{"formula": "CaTaO3(OH)", "sg": "Pc", "xc": "DFT-r2SCAN", "heat of formation [eV per atom]": -2.83}
{"formula": "RbKAu4", "sg": "Cmcm", "xc": "r2SCAN+rVV10", "heat of formation [eV per atom]": -0.15}
{"formula": "AuSiAs", "sg": "Cc", "xc": "optB86b-vdW", "heat of formation [eV per atom]": -0.12}
{"formula": "Cs2InF5", "sg": "P4/mmm", "xc": "DFT-r2SCAN", "heat of formation [eV per atom]": -2.96}
{"formula": "CdIn2Te4", "sg": "I-42m", "xc": "r2SCAN+rVV10", "heat of formation [eV per atom]": -0.47}
{"formula": "greenockite (CdS)", "xc": "vdW-DF3-opt2", "heat of formation [eV per atom]": -0.65, "lab value": "formation enthalpy -161.9 kJ/mol (single crystal, 298 K)"}
{"formula": "TlInPb2", "sg": "P4/mmm", "xc": "DFT-r2SCAN", "heat of formation [eV per atom]": 0.01}
{"formula": "K3Au3As2", "sg": "R-3m", "xc": "r2SCAN+rVV10", "heat of formation [eV per atom]": -0.54}
{"formula": "CuBr2Cl5", "sg": "P2/c", "xc": "r2SCAN+rVV10", "heat of formation [eV per atom]": -0.32}
{"formula": "ReGa3", "sg": "P4_2/mnm", "xc": "DFT-r2SCAN", "heat of formation [eV per atom]": -0.10}
{"formula": "Ba2Hg3", "sg": "Immm", "xc": "r2SCAN+rVV10", "heat of formation [eV per atom]": -0.53}
{"formula": "Rb2Ni3Se4", "sg": "Fmmm", "xc": "DFT-r2SCAN", "heat of formation [eV per atom]": -0.76}